| Crystal | Case | Functional | Remark | Total electron impact ionisation cross-section at 100 eV [Å²] | Total electron impact ionisation cross-section at 200 eV [Å²] | Total electron impact ionisation cross-section at 500 eV [Å²] | Total electron impact ionisation cross-section at 1000 eV [Å²] |
|---|---|---|---|---|---|---|---|
| gaseous PbF3 | name: lead trifluoride | binary-encounter-Bethe (BEB) theory on G0W0 levels//ωB97X-D3(BJ) | not checked against measurements; too low, as an outer core shell is left out | 7.15 | 6.33 | 4.08 | 2.57 |
| gaseous GeBr2I2 | name: dibromodiiodogermane | binary-encounter-Bethe (BEB) theory on G0W0 levels//ωB97X-D3(BJ) | not checked against measurements | 20.3 | 14.8 | 8.08 | 4.76 |
| gaseous Zn(OSiMe3)2 | name: bis(trimethylsiloxo)zinc | binary-encounter-Bethe (BEB) theory on G0W0 levels//ωB97X-D3(BJ) | not checked against measurements | 30.6 | 24.8 | 14.9 | 9.19 |
| gaseous RhClBr | name: bromochlororhodium | binary-encounter-Bethe (BEB) theory on G0W0 levels//ωB97X-D3(BJ) | not checked against measurements | 12.8 | 10.1 | 5.90 | 3.57 |
| gaseous ZrOBr2 | name: dibromooxozirconium | binary-encounter-Bethe (BEB) theory on G0W0 levels//ωB97X-D3(BJ) | not checked against measurements | 13.6 | 10.6 | 6.13 | 3.69 |
| gaseous YCl2Br | name: bromodichloroyttrium | binary-encounter-Bethe (BEB) theory on G0W0 levels//ωB97X-D3(BJ) | not checked against measurements | 14.6 | 11.1 | 6.28 | 3.75 |
| gaseous CoCl2(OMe2) | name: dichloro(dimethyl ether)cobalt | binary-encounter-Bethe (BEB) theory on G0W0 levels//ωB97X-D3(BJ) | not checked against measurements | 17.0 | 14.2 | 8.78 | 5.45 |
| gaseous WO2(OH)(OtBu) | name: (tert-butoxo)(hydroxo)dioxotungsten | binary-encounter-Bethe (BEB) theory on G0W0 levels//ωB97X-D3(BJ) | not checked against measurements | 22.0 | 18.2 | 11.1 | 6.81 |
| gaseous SbCl3(OMe2) | name: trichloro(dimethyl ether)antimony | binary-encounter-Bethe (BEB) theory on G0W0 levels//ωB97X-D3(BJ) | not checked against measurements | 21.8 | 16.9 | 9.70 | 5.82 |
| gaseous SF4Cl | name: chlorotetrafluorosulfur | binary-encounter-Bethe (BEB) theory on G0W0 levels//ωB97X-D3(BJ) | not checked against measurements | 10.5 | 9.22 | 5.91 | 3.71 |